Compound	Symmetry	System	Method	Result	measured
double perovskite Ba2MgO6U	-	-	r²SCAN	ρ<sub>calc</sub> 7.12 g/cm3; energy relative to competing phases -18 meV atom⁻¹; energy of cohesion 6.14 eV atom⁻¹	-
HfTi<sub>2</sub>As	Cmcm	-	r²SCAN	ρ<sub>calc</sub> 8.26 g/cm3; energy relative to competing phases -17 meV atom⁻¹; DOS at the Fermi level 0.70 per eV per atom	-
Ni3Rh2	R-3m	-	r²SCAN	ρ<sub>calc</sub> 10.44 g/cm3; energy relative to competing phases 43 meV atom⁻¹; energy of cohesion 4.93 eV atom⁻¹; DOS at the Fermi level 0.95 per eV per atom	-
enargite-type Cu<sub>3</sub>SbS<sub>4</sub>	-	-	r²SCAN	ρ<sub>calc</sub> 4.73 g/cm3; energy relative to competing phases 21 meV atom⁻¹; energy of cohesion 3.56 eV atom⁻¹; DOS at the Fermi level 0.03 per eV per atom	Cu3SbS4 (famatinite, I-42m): density 4.635 g/cm³ (300 K)
Pd8Pt7NbF48	R-3	-	r2SCAN0	ρ<sub>calc</sub> 6.27 g/cm3; energy relative to competing phases 28 meV atom⁻¹	-
Ba<sub>4</sub>Mo<sub>3</sub>O<sub>10</sub>	I4/mmm	-	r2SCAN+U	ρ<sub>calc</sub> 6.67 g/cm3; energy relative to competing phases 11 meV atom⁻¹	-
Mg<sub>2</sub>SnSe<sub>4</sub>	Pnma	-	r2SCAN+rVV10	ρ<sub>calc</sub> 4.59 g/cm3; energy relative to competing phases 11 meV atom⁻¹; energy of cohesion 3.58 eV atom⁻¹	-
Ga<sub>3</sub>AlO<sub>6</sub>	R-3	-	r2SCAN+rVV10	ρ<sub>calc</sub> 5.93 g/cm3; energy relative to competing phases 12 meV atom⁻¹; energy of cohesion 5.43 eV atom⁻¹	-
CuAlSeS	I2<sub>1</sub>2<sub>1</sub>2<sub>1</sub>	-	r²SCAN	ρ<sub>calc</sub> 4.20 g/cm3; energy relative to competing phases 9 meV atom⁻¹; energy of cohesion 4.10 eV atom⁻¹	-
HfTa<sub>2</sub>Si<sub>6</sub>	C222	-	r²SCAN	ρ<sub>calc</sub> 8.79 g/cm3; energy relative to competing phases 26 meV atom⁻¹; energy of cohesion 6.06 eV atom⁻¹; DOS at the Fermi level 0.19 per eV per atom	-
HfZr	P-6m2	-	r²SCAN	ρ<sub>calc</sub> 9.95 g/cm3; energy relative to competing phases 10 meV atom⁻¹; energy of cohesion 6.04 eV atom⁻¹; DOS at the Fermi level 0.66 per eV per atom	-
L12 Pt<sub>3</sub>Sn	-	-	r²SCAN	ρ<sub>calc</sub> 17.91 g/cm3; energy relative to competing phases -48 meV atom⁻¹; energy of cohesion 5.44 eV atom⁻¹; DOS at the Fermi level 0.30 per eV per atom	-
Tl	P6<sub>3</sub>/mmc	NSP calculation	r2SCAN+rVV10	ρ<sub>calc</sub> 11.69 g/cm3; energy of cohesion 2.35 eV atom⁻¹; DOS at the Fermi level 0.393 per eV per atom	Tl (P63/mmc): density 11.8 g/cm³ (298 K); Tl (hcp, P63/mmc): cohesive energy 182 kJ/mol (atomisation energy)
SrCr10O15	Cmce	-	r2SCAN+U	ρ<sub>calc</sub> 5.16 g/cm3; energy relative to competing phases 65 meV atom⁻¹	-
Be<sub>32</sub>Se<sub>31</sub>Br	P-43m	-	r²SCAN	ρ<sub>calc</sub> 4.23 g/cm3; energy relative to competing phases 40 meV atom⁻¹; energy of cohesion 4.04 eV atom⁻¹; DOS at the Fermi level 0.07 per eV per atom	-
Rb(O<sub>2</sub>)<sub>3</sub>	C2/c	-	r²SCAN	ρ<sub>calc</sub> 2.82 g/cm3; energy relative to competing phases -16 meV atom⁻¹; energy of cohesion 2.98 eV atom⁻¹	-
Ba<sub>4</sub>Sb<sub>4</sub>Te<sub>11</sub>	Pnnm	-	r2SCAN+rVV10	ρ<sub>calc</sub> 5.81 g/cm3; energy relative to competing phases 11 meV atom⁻¹; energy of cohesion 3.47 eV atom⁻¹	-
ZrGe	Pnma	-	r²SCAN	ρ<sub>calc</sub> 7.23 g/cm3; energy relative to competing phases -27 meV atom⁻¹; energy of cohesion 5.65 eV atom⁻¹; DOS at the Fermi level 0.17 per eV per atom	-
triclinic TcSn8Pt7S8	P1	-	r²SCAN	ρ<sub>calc</sub> 9.41 g/cm3; energy relative to competing phases 70 meV atom⁻¹; energy of cohesion 4.57 eV atom⁻¹	-
Ca35WN12Te18	P1	-	r2SCANh	ρ<sub>calc</sub> 4.09 g/cm3; energy relative to competing phases 76 meV atom⁻¹	-
Sc<sub>5</sub>GeS<sub>4</sub>	I4/m	-	r²SCAN	ρ<sub>calc</sub> 3.85 g/cm3; energy relative to competing phases 5 meV atom⁻¹; energy of cohesion 5.49 eV atom⁻¹; DOS at the Fermi level 0.41 per eV per atom	-
LiCu<sub>2</sub>Si	Fm-3m	-	r²SCAN	ρ<sub>calc</sub> 5.81 g/cm3; energy relative to competing phases 10 meV atom⁻¹; energy of cohesion 3.72 eV atom⁻¹; DOS at the Fermi level 0.22 per eV per atom	-
Y3AgN	Cmcm	-	r²SCAN	ρ<sub>calc</sub> 5.88 g/cm3; energy relative to competing phases 53 meV atom⁻¹; energy of cohesion 4.87 eV atom⁻¹; DOS at the Fermi level 0.47 per eV per atom	-
Y<sub>7</sub>Bi<sub>4</sub>	C2/m	-	r2SCAN+rVV10	ρ<sub>calc</sub> 7.29 g/cm3; energy relative to competing phases 38 meV atom⁻¹; energy of cohesion 4.51 eV atom⁻¹; DOS at the Fermi level 0.66 per eV per atom	-